DFT results

formula & symmetry & case & theory & remark & isotropic hyperfine constant a of ⁵⁵Mn [MHz] & dipolar part T of the ⁵⁵Mn hyperfine interaction (A∥ = a$_{iso}$ + 2T) [MHz] \\
\hline
rutile (titanium dioxide) & - & Mn$_\text{Ti}$, charge +1, spin 2, about C1 symmetry, nucleus: Mn with 6 O at 1.86 to 1.96 Å, part of the defect and with the most spin & HSE06 & transition-metal guests' couplings missed their lab check; a lower, rearranged state exists; the orbital term is left out, and may be large & -103 & 2.41 \\
HfZrO4 & Pc & Mn on Hf's site, polar orthorhombic phase, Hf and Zr in alternate (001) planes, charge -2, spin 5/2, about C1 symmetry, nucleus: Mn with 6 O at 2.09 to 2.34 Å, part of the defect and with the most spin & HSE06 & transition-metal guests' couplings missed their lab check; the orbital term is left out, and may be large & -162 & 0.94 \\
bixbyite Y2O3 & - & substitutional Mn on the Y site, charge -1, spin 5/2, on the Y site with 6 O at a mean 2.28 Å, about S6 symmetry, nucleus: Mn with 6 O at 2.30 Å, part of the defect and with the most spin & DD-PBE0 on HSE06 geometries & transition-metal guests' couplings missed their lab check; the orbital term is left out, and may be large & -162 & -1.60 \\
IGZO (InGaZnO$_{4}$) & P2/m & Mn$_\text{Ga}$, Ga and Zn ordered in rows, charge -1, spin 5/2, about Cs symmetry, nucleus: Mn with 5 O at 2.06 to 2.27 Å, part of the defect and with the most spin & DD-PBE0 on HSE06 geometries & transition-metal guests' couplings missed their lab check; the orbital term is left out, and may be large & -149 & 0.79 \\